Calculated properties

* hydroxylated α-Al2O3(0001) surface (15.3 bridging OH nm⁻²), reaction O-H* + SiMe3(NHSiMe3) → O-SiMe3* + SiMe3(NH2) (first ligand exchange), in-plane supercell area 1.37 nm²: ωB97M-V//r2SCAN+rVV10 (remark: r2SCAN+rVV10 missed its lab check on barriers) ΔE‡ (from the adsorbed state) 2.24 eV, E_TS relative to separated reactants 1.38 eV, reverse barrier height with respect to the products in their adsorbed state 2.40 eV, effective energy barrier including the desorption step (largest climb from any state to any later state) 2.24 eV
* clean TiN (100) facet, reaction [C5H4N]* + Ru(chd)(CO)3 → [C5H4N]Ru(chd)(CO)2* + CO (Ru(chd)(CO)3 = tricarbonyl(1,3-cyclohexadiene)ruthenium) at a full inhibitor layer of pyridine (bound by pyridine → C5H4N* + ½ H2; 4.5 per nm²), less one molecule per cell,, in-plane cell area 1.78 nm², pressure of the gas 10 Pa: transition-state theory on rev-vdW-DF2//r2SCAN+rVV10 (remark: not checked against measurements; a by-product's leaving isn't counted; a spectator ligand has slipped on or left its metal; from a constrained structure, not a true saddle; other bonds change too; with estimated vibrations) log10 of the site-normalised net rate (s⁻¹) at 150 °C, parallel reactions not considered -31.9, log10 of the site-normalised net rate (s⁻¹) at 250 °C, parallel reactions not considered -26.4, log10 of the site-normalised net rate (s⁻¹) at 350 °C, parallel reactions not considered -22.6
* [AsO3(HO2)]2- (solvent: water), tetrahedral, singlet, ligand bound by 1 O, protonated at O; ligand, in any protonation state: peroxide: B3LYP-D4/C-PCM with no outer waters As–ligand bond length (O donor) 1.887 Å, shortest bond length from As to oxo 1.674 Å, longest bond length from As to oxo 1.690 Å
* interstitially incorporated Ru in amorphous LaAlO3, +2 charge state, average over supercells: r²SCAN (remark: a learned potential made the glass) Ru Bader charge, transition-state configuration of migration 1.00 e, total magnetic moment at the transition state of migration 2 μ_B, NN distance of Ru (migration transition state, TS) 1.97 Å, strain energy of the amorphous host at the migration saddle point 5.38 eV
* Cu_6 on single-layer MoTe2, unreacted with the surface: HSE06+D3(BJ)//r2SCAN+rVV10 (remark: the same calculation in r2SCAN+rVV10 missed its lab check) energy of the heaped or upright form less the flat-lying form -0.11 eV
* wurtzite AlN (P6_3mc), substitutional In impurity at the Al site, charge state 0, defect concentration 1×10²⁰ cm⁻³, orientational average: r2SCAN + T-matrix and Boltzmann transport (remark: this method missed its lab check) lattice thermal conductivity suppression (1 − κ_L/κ_L,0) at 300 K 60 %, defect contribution to the thermal resistivity at 300 K 4.3 m K/kW
* clean Ru(0001) surface, reaction MoO2Cl2 → MoO2Cl* + Cl* at a full inhibitor layer of acetylacetone (enol) (bound by Hacac → C5H7O2* + ½ H2; 2.5 per nm²), in-plane cell area 1.57 nm², pressure of the gas 10 Pa: transition-state theory on rev-vdW-DF2//r2SCAN+rVV10 (remark: not checked against measurements; from a constrained structure, not a true saddle; other bonds change too; the product can fall back, so it assumes a further step that takes 1 s; the top may be a constrained point on the way into the layer; with estimated vibrations) log10 of the site-normalised net rate (s⁻¹) at 250 °C, parallel reactions not considered -8.3, log10 of the site-normalised net rate (s⁻¹) at 400 °C, parallel reactions not considered -9.5, log10 of the site-normalised net rate (s⁻¹) at 550 °C, parallel reactions not considered -10.2
* zinc-blende GaP (F-43m), vacancy of Ga next to a vacancy of P, charge +1, spin 1/2, about Cs symmetry, nucleus: Ga with 4 P at 2.31 to 2.41 Å, 4.48 Å from the atom with the most spin, mean of 2 alike: HSE06 Voronoi spin population of the atom -0.001 electrons, net s-electron spin within the atom's projector augmented-wave sphere -0.001 electrons, p-orbital spin population in the atom's PAW sphere -0.001 electrons, d-orbital spin population in the atom's PAW sphere 0.001 electrons
* rhombohedral BaTiO3, substitutional Cr impurity at the Ba site: DD-RSH-CAM (remark: less sure for a partly filled d or f shell; this method missed its lab check) (+1/+3) CTL above the VBM 1.36 eV, (+1/+3) CTL below the CBM 3.94 eV, (0/+1) CTL above the VBM 3.13 eV, (0/+1) CTL below the CBM 2.17 eV
* a free-standing (111) film of 5 cation layers cut from monoclinic (P21/c) Hf0.5Zr0.5O2, Hf and Zr in alternate planes, with 4 × (O replaced by 2 F) on each face per 49 Å² cell: r2SCAN+rVV10 (remark: not checked against measurements) expansion (+) or contraction (−) of the 1–2 cation layer spacing relative to bulk (numbering starts at the face with the higher vacuum level) 2.9 %, expansion (+) or contraction (−) of the 2–3 cation layer spacing relative to bulk (numbering starts at the face with the higher vacuum level) 0.1 %, expansion (+) or contraction (−) of the 3–4 cation layer spacing relative to bulk (numbering starts at the face with the higher vacuum level) 0.1 %, expansion (+) or contraction (−) of the 4–5 cation layer spacing relative to bulk (numbering starts at the face with the higher vacuum level) 0.3 %
* the (21-32) twin boundary in AlB2-type TiB2: PBEsol (remark: not checked against measurements) work of separation 4.49 J/m^2
* TiAl3 (I4/mmm), substitutional In impurity at the Al site, energetically preferred inequivalent site, rich-limit μ set by the bulk elements or by vacancies forming spontaneously, secondary compounds excluded: RPBE on r2SCAN geometries (remark: not checked against measurements) solution energy of In under Ti-rich conditions, relative to bulk In 0.34 eV, solution energy of In under Al-rich conditions, relative to bulk In 0.86 eV
* amorphous SiO2 with 4.1 OH/nm², reaction O-H* + Ru(EtCp)(NC4H4) → O-Ru(NC4H4)* + EtCpH (Ru(EtCp)(NC4H4) = (ethylcyclopentadienyl)(pyrrolyl)ruthenium), in-plane cell area 1.45 nm²: r2SCAN+rVV10 (remark: one patch of a glass that a learned potential made; the reference surface relaxed to a lower form; the slab has a lower form) H–C separation at the saddle point for the bond that forms 1.10 Å, Ru–O separation at the saddle point for the bond that forms 3.01 Å, O–H separation at the saddle point for the bond that breaks 2.37 Å, minimum possible magnitude of the transition state's imaginary frequency 55 1/cm
* gas-phase electron-impact dissociative ionization e + RuF2Cl2 → RuF2Cl⁺ + Cl + 2e: B2GP-PLYP-D3(BJ)//ωB97X-D3(BJ) (remark: not checked against measurements; a ground state's spin is unsure) 0 K thermochemical limit for the reaction 12.34 eV
* wurtzite AlN co-doped with Ca (12.5% of cation sites) and Ge (12.5% of cation sites), fully relaxed, single Al36Ca6Ge6N48 SQS, single domain: r2SCAN+rVV10 (remark: not checked against measurements) stiffness matrix element C11 324 GPa, stiffness matrix element C12 133 GPa, stiffness matrix element C13 105 GPa, stiffness matrix element C33 313 GPa, stiffness matrix element C44 95 GPa
* cubic GaAs, Ga vacancy, q = -2, S = 1/2, approximately C_3v symmetry: DD-PBE0 on HSE06 geometries (remark: sensitive to the k-mesh) integrated spin density summed over all As sites 0.85 electrons, integrated spin density summed over all Ga sites 0.15 electrons